First-principles data

PET-MAD-S 1.6 (machine-learned potential) gives TaNbO5 in Pmn21 (+2.4% biaxial strain in the (001) plane, other dimensions held) an E_strain of 15.91 meV/atom and an average of the two in-plane principal stresses (tension taken as positive) of 7.012 GPa.

PET-OMat-S (machine-learned potential) gives TaW3Mo2N6 in P3m1 (-1.6% biaxial strain in the (0001) plane) an E_strain of 9.539 meV/atom and an average of the two in-plane principal stresses (tension taken as positive) of -9.557 GPa.

SevenNet-l3i5 (machine-learned potential) gives a sheet of Hf2ZrSe6 (+1.5% biaxial strain in its plane) an E_strain of 4.083 meV/atom and a mean normal membrane stress (tension positive) of 1.024 N/m.

PET-MAD-S 1.6 (machine-learned potential) gives Mg2S4SeZn3 in R3m ((0001)-plane biaxial strain: +4.5%, cell clamped out of plane) an E_strain of 37.34 meV/atom and an average of the two in-plane principal stresses (tension taken as positive) of 5.636 GPa.

DFT (PBE) gives BaZrSi3O9 in P-6c2 (-1.5% biaxial strain in the (0001) plane) an E_strain of 3.484 meV/atom and an average of the two in-plane principal stresses (tension taken as positive) of -2.483 GPa.

PET-MAD-S 1.6 (machine-learned potential) predicts that Ge4Si4Ti3Zr in C2 (ε_[001] = +1%, uniaxial) has an E_strain of 1.151 meV/atom and a uniaxial normal stress (compression negative) of 2.380 GPa.

MACE-MPA-0 (machine-learned potential) predicts that Nb2O8TaV in P2/m (ε_[100] = -2%, uniaxial) has an E_strain of 1.460 meV/atom and a uniaxial normal stress (compression negative) of -1.870 GPa.

PET-OMAD-S (machine-learned potential) gives NaLiS2 in P63/mmc (+3% biaxial strain in the (0001) plane) an E_strain of 7.202 meV/atom and an average of the two in-plane principal stresses (tension taken as positive) of 1.931 GPa.